First-principles data

formula  system  theory  remark  result
amorphous InGaZnO4  Ga atom (bonded to 4 O; 2.50 Å from the defect) at interstitial H (charge -1; as a hydroxyl; nearest metals Ga at 2.5 Å, In at 2.7 Å, In at 2.9 Å, In at 2.9 Å and Zn at 3.0 Å)  r²SCAN  such values missed their lab check; a learned potential made the glass; it may ionize in a larger cell; metals trap two of the electrons, and in HSE06 such forms are almost never as stable as charge +1; includes a lasting rearrangement of the glass  quadrupole coupling C_Q of ⁷¹Ga -23.1 MHz; field-gradient asymmetry η 0.89
clean GaN(10-10)  reaction HfCl4 → HfCl3* + Cl* (dissociative adsorption), 0.99 nm² slab cell  rev-vdW-DF2//r²SCAN+rVV10  not checked against measurements  adsorption energy before reaction (negative if bound) -3.43 eV; reaction energy (from the separated reactants to the product) -3.18 eV
gaseous GaFCl2  -  HSE06-D3(BJ)//r²SCAN+rVV10  only r2SCAN+rVV10 has a lab check's verdict  dimerisation energy (per dimer, negative if bound) -1.59 eV
gadolinium- and fluorine-doped tetragonal ZrO2 (space group P42/nmc) with Gd on 3.12% of the cation sites and F on 1.56% of the anion sites  relaxed lattice parameters and positions (zero stress), one Zr31GdO63F SQS, no configurational averaging  PBEsol  not checked against measurements  shortest edge of the pseudocubic cell 5.082 Å; middle edge of the pseudocubic cell 5.082 Å; longest edge of the pseudocubic cell 5.190 Å
model native oxide of W: a-WO3, 4.1 OH nm⁻²  reaction MoOF4 → MoOF3* + F*, 1.46 nm² supercell, gas pressure 10 Pa  transition-state theory on rev-vdW-DF2//r²SCAN+rVV10  this method missed its lab check on sticking probabilities; one patch of a glass that a learned potential made; other bonds change too; the product can fall back, so it assumes a further step that takes 1 s; with estimated vibrations  log10 of the net rate per site in s⁻¹, ignoring competing reactions (150 °C) -7.0; log10 of the net rate per site in s⁻¹, ignoring competing reactions (250 °C) -8.2; log10 of the net rate per site in s⁻¹, ignoring competing reactions (350 °C) -9.0; log10 of the net rate per site in s⁻¹, ignoring competing reactions (450 °C) -9.5
step in which adsorbed CH3CH and adsorbed O react to give adsorbed CH2CH and adsorbed OH on Cu(111)  -  rev-vdW-DF2  not checked against measurements  reaction energy (each species adsorbed separately) -0.43 eV
PClBr + Cl⁺ + 2e⁻ channel in the electron ionization of gas-phase PCl2Br  -  CCSD(T)//ωB97X-D3(BJ)  not checked against measurements  thermochemical threshold energy at 0 K 16.09 eV
Ge migration along the Σ9 (221)[1-10] symmetrical tilt grain boundary in fcc Au  -  PBEsol  the same calculation in r2SCAN missed its lab check  energy of the substitutional Ge above the most stable state of Ge there 0.00 eV; energy of the pair of substitutional Ge and a vacancy on Au sites above the most stable state of Ge there 0.45 eV; energy of the Ge interstitial or interstitialcy above the most stable state of Ge there 0.25 eV
gaseous Rh(EtCp)  name: (ethylcyclopentadienyl)rhodium  ωB97M-V without VV10//ωB97X-D3(BJ)  not checked against measurements  mean static electronic polarizability 16.5 Å³
O vacancy binding two H atoms in amorphous In-Zn-O (In:Zn = 5:1)  -  HSE06 (relaxed in HSE06)  a learned potential made the glass; not checked against measurements  standard deviation over sites of the lowest single-hop barrier (charge 0, H moves among the metals) 0.22 eV
(10-10) surface of AlN with one NH2 group bonded to each outermost aluminum and one hydrogen atom to each outermost nitrogen  band of the umbrella of CH3 bonded to Si (3 modes per cell) at the reacting site after the step N-H* + SiMe3(NMe2) → N-SiMe3* + HNMe2, lateral cell size 0.9 nm²  rev-vdW-DF2  the product may have lower forms  harmonic wavenumber (intensity-weighted mean) 1234 cm-1
gas-phase reaction Ti(MeCp)(NMe2)3 → Ti(MeCp)H(NMe2)2 + MeN=CH2  -  ωB97M(2)//PBE0-D3(BJ)  not checked against measurements  reaction enthalpy at 298 K 173.2 kJ/mol
methylated amorphous SiO2 with 2.8 Si-CH3/nm² and 1.4 OH/nm² (model of SiOCH)  SiHCl3 adsorbed, 1.45 nm² supercell, gas pressure 10 Pa  transition-state theory on r²SCAN+rVV10  not checked against measurements; one patch of a glass that a learned potential made; the slab may have a lower form  log10 of the equilibrium fractional coverage by the intact molecule, ignoring reactions (250 °C) -7.9
clean TiN(100)  reaction Ru(tmm)(CO)3 → Ru(tmm)(CO)2* + CO* (Ru(tmm)(CO)3 = tricarbonyl(trimethylenemethane)ruthenium) at a full inhibitor layer of benzenethiol (bound by PhSH → C6H5S* + ½ H2; 2.8 per nm²), 1.78 nm² supercell, gas pressure 10 Pa  transition-state theory on rev-vdW-DF2//r²SCAN+rVV10  not checked against measurements; a higher saddle may lie on the way; from a constrained structure, not a true saddle; its electronic state is in doubt; other bonds change too; the product can fall back, so it assumes a further step that takes 1 s; with estimated vibrations  log10 of the net rate per site in s⁻¹, ignoring competing reactions (150 °C) -17.1; log10 of the net rate per site in s⁻¹, ignoring competing reactions (250 °C) -16.4; log10 of the net rate per site in s⁻¹, ignoring competing reactions (350 °C) -16.0
gas-phase ion-pair formation e⁻ + MoCp2Me → MoCpMe⁺ + Cp⁻ + e⁻  -  ωB97M-V//ωB97X-D3(BJ)  not checked against measurements  thermochemical threshold energy at 0 K 8.57 eV
substitutional O at the N site in an amorphous HfO2 stack between TaN(001) electrodes with 4.8 extra O/nm²  0.9 angstrom from the electrode's outer atomic plane at interface no. 1, bonding partners 1 Hf and 5 Ta, 8.0×10¹³ per square centimetre  PBEsol  one site in one model  Bader charge of the O atom -1.28 e
dissociation step *CH2C(C)CHC → *CH2CCHC + *C on the (0001) facet of Ru  -  rev-vdW-DF2  this method missed its lab check  activation barrier from the adsorbed reactant 1.48 eV
hexafluorobutadiene adsorbed on hydroxylated monoclinic ZrO2(-111), with 4.5 bridging OH per nm²  not dissociated, surface concentration 0.75E14 cm-2  HSE06-D3//r²SCAN+rVV10  not checked against measurements  adsorption energy (negative if bound) -1.27 eV
amorphous 2:1:2 indium-gallium-zinc oxide  O atom (bonded to 3 In and 1 Zn; to 2 In and 1 Zn without the defect; 2.45 Å from the defect) at interstitial H (charge -1; as H on metal; nearest metals In at 1.9 Å, In at 2.0 Å, Zn at 3.1 Å, Zn at 3.2 Å and In at 3.3 Å)  r²SCAN  such values missed their lab check; a learned potential made the glass; the structure isn't a minimum in HSE06; usually not the lowest form at this charge  quadrupole coupling C_Q of ¹⁷O 2.37 MHz; field-gradient asymmetry η 0.69
short-circuited capacitor of tetragonal P4mm BaTiO3(001) with O-terminated RuO2(110) electrodes  11 cation planes thick, ending in BaO, rutile RuO2 strained to fit the film, single domain  PBEsol on r²SCAN+rVV10 geometries  the same calculation in r2SCAN+rVV10 missed its lab check; an interface reacted; sensitive to spin; includes any change in the interface's bonding  change in the electron barrier on polarization switching (pointing away from the electrode minus toward it) 0.07 eV
gas-phase reaction GeCl3(StBu) → GeCl3(SH) + Me2C=CH2  -  CCSD(T)//PBE0-D3(BJ)  not checked against measurements  activation enthalpy at 298 K (one step) 193.1 kJ/mol
dissociation of adsorbed CCHCHO into adsorbed CCHCO and H on Co(0001)  -  harmonic transition-state theory on optB88-vdW//rev-vdW-DF2  the same calculation in rev-vdW-DF2 missed its lab check on barriers  log10 of the forward rate constant in s⁻¹ (200 °C) 7.4; log10 of the forward rate constant in s⁻¹ (300 °C) 8.3; log10 of the forward rate constant in s⁻¹ (400 °C) 9.0; log10 of the backward rate constant in s⁻¹ (300 °C, per site at unit coverages) 8.7
tetragonal dimolybdenum nitride  r²SCAN geometry  PBEsol + Boltzmann transport with a constant relaxation time  the same calculation in r2SCAN missed its lab check on Hall coefficients for a constant mean free path; the lattice has imaginary phonons at 295 K in one or more functionals  ordinary weak-field Hall coefficient at 295 K (negative if electron-like) (field along a) -1.21 ×10⁻¹⁰ m³/C; ordinary weak-field Hall coefficient at 295 K (negative if electron-like) (field along c) -0.977 ×10⁻¹⁰ m³/C; ordinary weak-field Hall coefficient at 295 K (negative if electron-like) (averaged over directions) -1.13 ×10⁻¹⁰ m³/C
β-silicon nitride  P–C defect pair (P(Si)–C(Si)), charge 0, C1 symmetry, local vibrational mode: the 3rd highest of 4, mostly of atoms other than the defect's P and C, in a phonon gap  r²SCAN  -  share of the mode's kinetic energy (on an N 1.46 Å from the defect's C, the lower in share of 2 such) 0.03
amorphous 1:1:4 indium-gallium-zinc oxide  Zn atom (bonded to 4 O; 3.87 Å from the defect) at an O vacancy holding two H (charge 0; as two H on metals; the missing O was bonded to 4 Zn; nearest metals Zn at 1.9 Å, Zn at 2.0 Å, Zn at 2.1 Å, Zn at 2.1 Å and Zn at 3.7 Å)  r²SCAN  not checked against measurements; a learned potential made the glass; includes a lasting rearrangement of the glass; with the core hole its sign may differ  initial-state Zn 1s binding-energy shift (relative to its element's mean in the defect-free film) -0.03 eV; initial-state Zn 1s binding-energy shift (relative to the same atom without the defect) 0.10 eV
the gas-phase reaction Nb(NtBu)Et3 → Nb(NtBu)HEt2 + C2H4  -  ωB97M-V//PBE0-D3(BJ)  not checked against measurements  reaction enthalpy at 298 K 111.7 kJ/mol; Gibbs energy of reaction at 298 K and 1 bar 73 kJ/mol; Gibbs energy of reaction at 500 K and 1 bar 44 kJ/mol; Gibbs energy of reaction at 700 K and 1 bar 14 kJ/mol
polar orthorhombic (Pca21) ZrO2 with Ga on 6.25% of the cation sites and compensating vacancies on 1.56% of the O sites  stress-free, one quasi-random Zr30Ga2O63 cell, uniform polarization reversal with oxygen crossing the cation planes, through Pbcm  LDA  not checked against measurements  switching barrier 122.0 meV per formula unit; energy of the reversed state relative to the start, with the dopants left in place 9.5 meV per formula unit; spontaneous polarization (half the charge switched along c) 71.3 μC/cm²
second transition state in the aqueous cleavage of the Si-N bond of Si(NH2)2(OH)-NHSiH3 (a cluster model of silicon nitride) by F⁻ with NH4⁺  3 further explicit waters, etchant at 1 mol/L, its parts already together, associative path; at this point: H transfer  ωB97M-V/SMD//B3LYP-D4  -  Si-N Wiberg bond order (bond to the leaving group) 0.75; intrinsic atomic orbital charge on the central Si 1.79 e; intrinsic atomic orbital charge on the leaving N -1.18 e
a-HfO2 with a surface OH coverage of 6.7 per nm²  reaction O-H* + Ru(chd)(CO)3 → O-Ru(CO)3(chd·H)* (Ru(chd)(CO)3 = tricarbonyl(1,3-cyclohexadiene)ruthenium), 1.19 nm² supercell, gas pressure 10 Pa  transition-state theory on ωB97M-V//r²SCAN+rVV10  r2SCAN+rVV10 missed its lab check on sticking probabilities; a lower path may exist; includes a surface proton's move; one patch of a glass that a learned potential made; the product can fall back, so it assumes a further step that takes 1 s; with estimated vibrations  log10 of the net rate per site in s⁻¹, ignoring competing reactions (150 °C) -21.9; log10 of the net rate per site in s⁻¹, ignoring competing reactions (250 °C) -20.4; log10 of the net rate per site in s⁻¹, ignoring competing reactions (350 °C) -19.4; log10 of the net rate per site in s⁻¹, ignoring competing reactions (450 °C) -18.7
Rh⁺ + PF3 + 2e⁻ product channel in the electron ionization of gas-phase Rh(PF3)  -  r²SCAN-D4//ωB97X-D3(BJ)  not checked against measurements; an atom's spin-orbit lowering may be too small  thermochemical threshold energy at 0 K 10.03 eV
F⁻-induced Si-O bond rupture with NH4⁺ present in the SiF3-OSiH3 cluster model of SiO2 in aqueous media  3 additional explicit water molecules, 1 M preassociated etchant, associative pathway  r²SCAN-D4/SMD//B3LYP-D4  this method missed its lab check; the change with temperature is unreliable  log10 of the Eyring rate per bond in s⁻¹ (80 °C, 1 mol/L of preassociated etchant) 7.3
amorphous Ga2O3 (a-Ga2O3)  Ga atom (bonded to 6 O; 2.98 Å from the defect) at interstitial H (charge -1; as H on metal; nearest metals Ga at 1.5 Å, Ga at 2.9 Å, Ga at 2.9 Å, Ga at 3.0 Å and Ga at 3.3 Å)  HSE06 on r²SCAN geometries  such values missed their lab check; a learned potential made the glass; usually not the lowest form at this charge  quadrupole coupling C_Q of ⁷¹Ga 8.5 MHz